We ran DFT-r2SCAN on Ce2Zn6Ge3 in P-62m and found that its Drude plasma frequency is 1.48 eV, its Fermi velocity vF (rms) is 3.25 ×10⁵ m/s, its bulk resistivity × electron mean free path is 75.6 ×10⁻¹⁶ Ω m², its lowest free-carrier plasma energy is 1.43 eV, its plasma frequency along the direction where it is highest is 1.58 eV and its ρλ along the most favorable axis is 64.4 ×10⁻¹⁶ Ω m².

When Ho2O2S in P-3m1 is calculated with DFT-r2SCAN, the 5d orbital population per Ho atom (occupied states) is 1.4, the VBM-referenced center of mass of the occupied Ho 5d partial DOS is -3.07 eV, the 2p orbital population per O atom (occupied states) is 4.9, the VBM-referenced center of mass of the occupied O 2p partial DOS is -2.76 eV, the 3p orbital population per S atom (occupied states) is 4.8 and the VBM-referenced center of mass of the occupied S 3p partial DOS is -1.58 eV.

We ran DFT-r2SCAN on CaPdAlGe2 in I-4m2 and found that its average volume per atom is 18.7 Å³ per atom.

We ran r2SCAN+U+rVV10 on CsZnCrCl6 in P312 and found that its electric field gradient Vzz at Cs is -9.43 ×10²¹ V/m², its EFG asymmetry parameter η at the Cs site is 0.00, its modulus of the cesium nuclear quadrupole coupling e²Qq/h is 0.782 MHz, its highest NQR transition frequency for Cs is 0.168 MHz, its electric field gradient Vzz at Zn is 0.42 ×10²¹ V/m² and its EFG asymmetry parameter η at the Zn site is 0.02.

When LuCuB5O10 in Ibam is calculated with DFT-r2SCAN, the μ_Cu is 0.71 μ_B.

When Zr2Zn2InGa in P-6m2 is calculated with DFT-r2SCAN, the R(450 nm) is 44 %, the R(550 nm) is 46 %, the R(633 nm) is 50 % and the R(650 nm) is 51 %.

When BaPdCu2Ga4 in R-3m is calculated with DFT-r2SCAN, the bulk modulus is 73 GPa.

When Fr5AmO6 in C2/m is calculated with DFT-HSE06, the calculated smallest direct band-gap energy Eg,dir is 1.95 eV.